Task: estimate the r2SCAN+rVV10 result for the reaction RuO4 → RuO3* + O* at a full inhibitor layer of butyl(dimethylamino)dimethylsilane (bound by SiMe2(nBu)(NMe2) → SiC8H20N* + ½ H2; 1.3 per nm²) on clean Cu(111) (1.48 nm² of surface per supercell).
Answer: TS bond length of the reacting Ru–O pair 2.95 angstrom, TS bond length of the reacting Ru–Cu pair 2.80 angstrom and TS bond length of the reacting O–Cu pair 1.85 angstrom

Task: estimate the transition-state theory on r2SCAN+rVV10 result for tricarbonyl(trimethylenemethane)ruthenium adsorbed on a full inhibitor layer of aniline (bound by aniline → aniline*; 3.3 per nm²) on a-HfO₂ (F coverage: 6.7 nm⁻²) (1.19 nm² of surface per supercell) (remark: not checked against measurements; one patch of a glass that a learned potential made; the slab has a lower form; with estimated vibrations).
Answer: Arrhenius parameter Ea of molecular desorption at 250 °C 0.50 eV, log10(A_des / s⁻¹) for molecular desorption at 250 °C 17.6, log10 of the rate constant for non-dissociative desorption in s⁻¹ at 150 °C 11.6 and log10 of the rate constant for non-dissociative desorption in s⁻¹ at 250 °C 12.7

Q: What does transition-state theory on r2SCAN+rVV10 give for tricarbonyl(trimethylenemethane)ruthenium adsorbed on a full inhibitor layer of imidazole (bound by imidazole → C3H3N2* + ½ H2; 3.9 per nm²), less one molecule per cell, on clean TiN (100) facet (1.78 nm² of surface per supercell) (remark: not checked against measurements; with estimated vibrations)?
A: The Arrhenius parameter Ea of molecular desorption at 250 °C is 1.30 eV, the log10(A_des / s⁻¹) for molecular desorption at 250 °C is 19.3, the log10 of the rate constant for non-dissociative desorption in s⁻¹ at 150 °C is 3.8, the log10 of the rate constant for non-dissociative desorption in s⁻¹ at 250 °C is 6.8 and the log10 of the rate constant for non-dissociative desorption in s⁻¹ at 350 °C is 8.8.

Task: estimate the rev-vdW-DF2//r2SCAN+rVV10 result for H2 adsorbed on amorphous Ta₂O₅ surface with an OH density of 4.7 nm⁻² and chemisorbed O-Ru(EtCp)* formed when Ru(EtCp)(dmpd) reacts at O-H* and releases Hdmpd (1.27 nm² of surface per supercell) (remark: not checked against measurements; a bond of the adsorbed molecule is much longer than in the gas; one patch of a glass that a learned potential made; the precursor's own reaction is doubtful; the slab has a lower form).
Answer: non-dissociative adsorption energy (negative if bound) -0.37 eV

Q: What does transition-state theory on r2SCAN+rVV10 give for the reaction MoF6 → MoF5* + F* at a full inhibitor layer of ethanol (bound by EtOH + OH* → C2H5O* + H2O; 5.4 per nm²), less one molecule per cell, on amorphous Al₂O₃ surface bearing 7.2 OH groups per nm² (10 Pa gas pressure, 1.11 nm² cell) (remark: not checked against measurements; one patch of a glass that a learned potential made; other bonds change too; the inhibitors move aside, over an unknown barrier; the product can fall back, so it assumes a further step that takes 1 s; the slab has a lower form; with estimated vibrations)?
A: The log10 of the net rate per site in s⁻¹ at 250 °C, ignoring competing reactions is -5.5.

Q: What does rev-vdW-DF2//r2SCAN+rVV10 give for the reaction Co(CO)3(NO) → Co(CO)3* + NO* on clean Co(0001) (0.84 nm² of surface per supercell) (remark: r2SCAN+rVV10 missed its lab check on barriers)?
A: The reaction barrier from the adsorbed state is 0.37 eV and the saddle-point energy relative to the isolated reactants is -2.20 eV.

Task: estimate the rev-vdW-DF2//r2SCAN+rVV10 result for the reaction [C6H17N2Si]* + Ru(acac)3 → acac* + [C6H17N2Si]Ru(acac)2* (Ru(acac)3 = tris(acetylacetonato)ruthenium) at a full inhibitor layer of bis(dimethylamino)dimethylsilane (bound by SiMe2(NMe2)2 → SiC6H17N2* + ½ H2; 1.9 per nm²) on bare Ru(0001) (1.57 nm² cell) (remark: not checked against measurements; from a constrained structure, not a true saddle).
Answer: saddle-point energy relative to the isolated reactants 2.55 eV and reaction barrier from the adsorbed state 3.50 eV

Q: What does transition-state theory on optB88-vdW//r2SCAN+rVV10 give for the reaction Ru(tmm)(CO)3 → Ru(tmm)(CO)2* + CO* (Ru(tmm)(CO)3 = tricarbonyl(trimethylenemethane)ruthenium) at a full inhibitor layer of pyridine (bound by pyridine → C5H4N* + ½ H2; 4.2 per nm²) on bare Pt(111) (1.67 nm² cell, gas at 10 Pa) (remark: not checked against measurements; an unconfirmed saddle; with estimated vibrations)?
A: The decadic logarithm of the rate coefficient in s⁻¹ for reaction out of the adsorbed state at 250 °C is -5.4.

Task: estimate the r2SCAN+rVV10 result for the reaction OMe* + MoOCl4 → MoOCl4(OMe)* (bound by one of its O in the place of that OMe) on SiO₂(101) (α-cristobalite, OCH₃ coverage 4.9 nm⁻²) (1.63 nm² of surface per supercell) (remark: not checked against measurements).
Answer: energy of the adsorbed products relative to the separated reactants -0.52 eV

Task: estimate the optB88-vdW//r2SCAN+rVV10 result for Mo(CO)6 adsorbed on a full inhibitor layer of 1-octanethiol (bound by OctSH → C8H17S* + ½ H2; 6.1 per nm²) on clean W(110) (1.48 nm² of surface per supercell) (remark: not checked against measurements).
Answer: non-dissociative adsorption energy (negative if bound) -0.41 eV

Q: What does r2SCAN+rVV10 give for H2 adsorbed on hydroxylated monoclinic ZrO2(-111), with 4.5 bridging OH per nm², carrying the product of Ru(dmbd)(CO)3 → Ru(dmbd)(CO)2* + CO (1.33 nm² cell) (remark: not checked against measurements)?
A: The non-dissociative adsorption energy (negative if bound) is -0.20 eV.

Task: estimate the HSE06-D3(BJ)//r2SCAN+rVV10 result for the reaction Ru(dmbd)(CO)3 → RuC9H10O3* (in which the surface's Si-N bond parts; Ru(dmbd)(CO)3 = tricarbonyl(2,3-dimethylbutadiene)ruthenium) on amorphous Si3N4 with 4.3 F and 4.3 NH per nm² (1.16 nm² cell) (remark: not checked against measurements; its edge-sharing tetrahedra may be unusually reactive; one patch of a glass that a learned potential made; the slab has a lower form).
Answer: energy of the adsorbed products relative to the separated reactants -0.52 eV

Q: What does optB88-vdW//r2SCAN+rVV10 give for the reaction C4H9O3P* + H* + H2O → BuPO3H2 + OH* at a full inhibitor layer of butylphosphonic acid (bound by BuPO3H2 → PC4H10O3* + H*; 2.8 per nm²) on (0001) surface of wurtzite CoO bearing 5.7 bridging OH groups per square nanometre, representing cobalt native oxide (1.40 nm² of surface per supercell) (remark: r2SCAN+rVV10 missed its lab check on layers' densities and losses; a higher saddle may lie on the way; an unconfirmed saddle; this method nearly closes the oxide's gap)?
A: The saddle-point energy relative to the isolated reactants is 0.70 eV.

Q: What does transition-state theory on HSE06-D3(BJ)//r2SCAN+rVV10 give for the reaction Si-H* + MoCl5 → Si-Cl* + MoHCl4 on Si(100)-(2×1) with one Si–OH and one Si–H per dimer and all Si–OH sites along the same edge of the row (10 Pa gas pressure, 1.18 nm² cell) (remark: r2SCAN+rVV10 missed its lab check on sticking probabilities; a lower path may exist; a lower, reacted state exists; includes a surface proton's move; with estimated vibrations)?
A: The decadic logarithm of the rate coefficient in s⁻¹ for reaction out of the adsorbed state at 250 °C is 2.5.

Q: What does optB88-vdW//r2SCAN+rVV10 give for the reaction MoO2(acac)* + H2 → MoHO2* + Hacac on product state of O-H* + MoO₂(acac)2 → O-MoO₂(acac)* + Hacac on a-TiO₂ at 4.1 OH nm⁻² (1.46 nm² of surface per supercell) (remark: not checked against measurements; one patch of a glass that a learned potential made; the precursor's own reaction is doubtful)?
A: The energy of the adsorbed products relative to the separated reactants is 0.72 eV, the reaction energy including product desorption, relative to the separated reactants is 2.16 eV and the reaction energy for desorption of the gaseous product is 1.44 eV.

Q: What does r2SCAN+rVV10 give for the reaction MoCl5 → MoCl4* + Cl* at a full inhibitor layer of aniline (bound by aniline + OH* → C6H6N* + H2O; 4.9 per nm²) on ZnO(0001) (wurtzite, hydroxylated, bridging OH 5.6/nm²) (1.44 nm² of surface per supercell) (remark: not checked against measurements; a structure isn't fully relaxed; from a constrained structure, not a true saddle; the polar slab has an unscreened field)?
A: The saddle-point energy relative to the isolated reactants is 6.19 eV and the shift of the transition-state energy by the inhibitor, inhibited less uninhibited surface, each at its best site is 10.47 eV.

Task: estimate the transition-state theory on r2SCAN+rVV10 (no better than guessing on published processes) result for the initial uptake of RuO4 with no inhibitor on bare CoSi2(111), ending in a Si-Co-Si trilayer versus amorphous SiO2 with 4.1 OH per nm² (precursor at 10 Pa) (remark: this method missed its lab check on sticking probabilities; first steps on ideal surfaces, not a film's selectivity; one patch of a glass that a learned potential made; the limits are for a further step that takes 1 s or no time; the slab has a lower form; this approach missed its lab check on selectivity; uptake on CoSi2(111) may be too high).
Answer: lower bound on log10 of the CoSi₂(111):SiO₂ uptake-rate ratio at 150 °C 11.3, lower bound on log10 of the CoSi₂(111):SiO₂ uptake-rate ratio at 250 °C 10.0, lower bound on log10 of the CoSi₂(111):SiO₂ uptake-rate ratio at 350 °C 9.1, upper bound on log10(r_CoSi₂(111)/r_SiO₂) at 150 °C 23.4, upper bound on log10(r_CoSi₂(111)/r_SiO₂) at 250 °C 22.0 and upper bound on log10(r_CoSi₂(111)/r_SiO₂) at 350 °C 21.1

Task: estimate the optB88-vdW//r2SCAN+rVV10 result for the reaction Ru(EtCp)2 → C14H17Ru* + H* (by C-H scission; Ru(EtCp)2 = bis(ethylcyclopentadienyl)ruthenium) at a full inhibitor layer of bis(dimethylamino)dimethylsilane (bound by SiMe2(NMe2)2 + H* → SiC4H12N* + C2H7N; 2.0 per nm²) on a-MoO₃ surface (4.1 OH nm⁻²) representing the native oxide of molybdenum (1.46 nm² of surface per supercell) (remark: not checked against measurements; its electronic state is in doubt; one patch of a glass that a learned potential made).
Answer: energy of the adsorbed products relative to the separated reactants -0.45 eV

Task: estimate the transition-state theory on r2SCAN+rVV10 result for MoCl5 adsorbed on a full inhibitor layer of (dimethylamino)trimethylsilane (bound by SiMe3(NMe2) + H* → SiC3H9* + C2H7N; 2.3 per nm²) on hydroxylated rutile SnO₂(110), with 4.7 terminal OH and 4.7 bridging OH per nm² (10 Pa gas pressure, 1.29 nm² cell) (remark: not checked against measurements; sensitive to the slab's thickness; with estimated vibrations).
Answer: log10 θeq of the intact molecule at 400 °C, neglecting reactions -10.6

Task: estimate the transition-state theory on rev-vdW-DF2//r2SCAN+rVV10 result for the reaction Hf(NMe2)4 → Hf(NMe2)3* + NMe2* (Hf(NMe2)4 = tetrakis(dimethylamido)hafnium) at a full inhibitor layer of ethanol (bound by EtOH → C2H5O* + ½ H2; 7.8 per nm²), less one molecule per cell, on bare cubic-phase TaN(100) with a distortion (10 Pa gas pressure, 1.54 nm² cell) (remark: not checked against measurements; a structure isn't fully relaxed; from a constrained structure, not a true saddle; its electronic state is in doubt; the final products' energy is unknown; the ideal slab's distortion is peculiar to this cell; the inhibitors move aside, over an unknown barrier; with estimated vibrations).
Answer: log10 of the net rate per site in s⁻¹ at 150 °C, ignoring competing reactions -50.4, log10 of the net rate per site in s⁻¹ at 250 °C, ignoring competing reactions -42.1 and log10 of the net rate per site in s⁻¹ at 350 °C, ignoring competing reactions -36.4

Task: estimate the r2SCAN+rVV10 result for MoCl5 adsorbed on a full inhibitor layer of ethanol (bound by EtOH → C2H5O* + H*; 5.1 per nm²), less one molecule per cell, on clean (001) surface of C54-type TiSi₂ (1.57 nm² of surface per supercell) (remark: not checked against measurements; the slab has a lower form).
Answer: non-dissociative adsorption energy (negative if bound) -2.66 eV

Task: estimate the ωB97M-V//r2SCAN+rVV10 result for the reaction Ge-H* + SiH3Cl → Ge-SiH3* + HCl on Si₀.₅Ge₀.₅(100)(2×1) at 1 ML H coverage (one H on each dimer atom) (1.22 nm² of surface per supercell) (remark: r2SCAN+rVV10 missed its lab check on barriers; one random arrangement of the alloy).
Answer: reaction barrier from the adsorbed state 1.93 eV and saddle-point energy relative to the isolated reactants 1.58 eV

Q: What does transition-state theory on HSE06-D3(BJ)//r2SCAN+rVV10 give for the reaction Mo(PhEt)* + H2 → MoH(PhEt·H)* on amorphous WO3 with 4.1 OH per nm² (a model of tungsten's native oxide), carrying the product of Mo(PhEt)2 → Mo(PhEt)* + PhEt (10 Pa gas pressure, 1.46 nm² cell) (remark: not checked against measurements; a higher saddle may lie on the way; a lower path may exist; one patch of a glass that a learned potential made; the precursor's own reaction is doubtful; with estimated vibrations)?
A: The decadic logarithm of the rate coefficient in s⁻¹ for reaction out of the adsorbed state at 250 °C is 4.9.

Task: estimate the RPBE//r2SCAN+rVV10 result for the reaction C8H17S* → C8H17* + S* at a full inhibitor layer of 1-octanethiol (bound by OctSH → C8H17S* + ½ H2; 5.9 per nm²) on clean Mo(110) (1.54 nm² of surface per supercell) (remark: r2SCAN+rVV10 missed its lab check on layers' densities and losses).
Answer: activation barrier 0.96 eV